Simulation summary

1. polar orthorhombic (Pca21) Hf0.5Zr0.5O2 with Sr on 6.25% of the cation sites and compensating vacancies on 3.12% of the O sites, (111) film at 0% biaxial strain, one quasi-random Hf15Zr15Sr2O62 cell, lowest unconstrained path found for polarization reversal in 32 formula units: r2SCAN+rVV10 (remark: not checked against measurements) switching barrier 24.1 meV per formula unit
2. Cl on N's site beside Cl on N's site in free-standing monolayer h-BN: r2SCAN+rVV10 (remark: the same atoms are lower as another defect; the conduction band edge is a weakly bound state; such values missed their lab check) transition level below conduction band (0/-1) 1.15 eV
3. PdAl (space group P213), interstitial Al, in an open site, not as a dumbbell, lowest such form found: r2SCAN + dilute-defect thermodynamics with r2SCAN vibrations (remark: not checked against measurements) log10 of the equilibrium concentration per lattice site at 400 °C (stoichiometric crystal) -25.0, log10 of the equilibrium concentration per lattice site at 400 °C (0.2 at.% excess Al) -20.9, log10 of the equilibrium concentration per lattice site at 400 °C (0.2 at.% excess Pd) -29.1
4. GeTe (germanium(II) telluride) (space group R3m, No. 160), polar rhombohedral phase, resolved shear on (11-20) in [-1101], other stresses zero: DFT-PBEsol true shear stress (at 1.4% shear strain) 0.81 GPa, true shear stress (at 2.4% shear strain) 1.34 GPa, true shear stress (at 3.5% shear strain) 1.92 GPa, true shear stress (at 3.9% shear strain) 2.17 GPa, true shear stress (at 4.4% shear strain) 2.33 GPa, true shear stress (at 5.2% shear strain) 2.71 GPa
5. uncoated RuAl(110) substrate, ordered monolayer of the sulfonic acid C18H38O3S (R-SO3H → RSO3* + ½ H2, R = octadecyl): optB88-vdW on rev-vdW-DF2 geometries (remark: this kind of calculation missed its lab check; r2SCAN+rVV10's magnetism here may be an artefact) packing density with the lowest energy per molecule (out of 3.19 and 3.99) 3.99 molecules/nm²
6. the reaction SiH3N(CH3)2* → SiH2N(CH3)2* + H* on Si-terminated IrSi(011) (axes b < a < c) precovered with 7.6 Cl per nm², 1.57 nm² cell: harmonic transition-state theory on optB88-vdW//rev-vdW-DF2 (remark: the same calculation in rev-vdW-DF2 missed its lab check on clean surfaces' barriers; it may split as it lands; the layer rearranges into a higher form than its reference, and a lower one may exist; may be too fast, as any rise to the separated fragments isn't counted) log10 of the forward rate constant in s⁻¹ (200 °C) 2.5, log10 of the forward rate constant in s⁻¹ (300 °C) 3.7, log10 of the forward rate constant in s⁻¹ (400 °C) 4.5
7. Ru(CO)5(ads) → Ru(CO)4(ads) + CO(ads) on O-covered Ru(0001), initial O coverage 5.0 atoms nm⁻², surface cell area 1.59 nm²: RPBE//rev-vdW-DF2 (remark: a ligand is bound by another atom than usual; an adsorbed state may be short-lived; the top lies below the separated reactants or products) activation barrier from the adsorbed reactant -0.05 eV
8. rupture of the Si–N linkage of Si(OH)F2-NHSiH3, a molecular model of silicon nitride, by HF together with HCl in aqueous medium, reactants plus 3 explicit H2O, preformed etchant complex conc. 1 M, associative mechanism, alt. to lowest path found: ωB97M-V/SMD//B3LYP-D4 (remark: this method missed its lab check; rough, as a constrained structure stands in for a saddle; ωB97M-V's Si-N barriers are far below those from measured etch rates) Gibbs energy barrier at 25 °C (largest rise from the reactants or any minimum reached first) 51.6 kJ/mol